DFT results

Compound	Space group	System	Theory	Result	lab value
Th₂Hg₃Sn₃	Pmmm	-	r²SCAN	compression modulus 75 GPa	-
Ag₃SbTe₃	R-3	temperature: 300, carriers: holes, doping: 19	strained cells' stresses (r²SCAN+rVV10)	longitudinal modulus M passed to AMSET 64 GPa	-
pyrite-type SnO2	Pa-3	-	HSE06, with r²SCAN's spin-orbit correction	calculated band gap energy E_g of the photodiode material 2.66 eV	-
CsYHgSe₃	Cmcm	-	r²SCAN+rVV10	ρ 5.90 g/cm^3; ΔE vs. competing phases -12 meV/atom; cohesive energy 3.78 eV/atom	density 5.954 g/cm³ (orthorhombic, single crystal, 153 K, calculated from X-ray cell)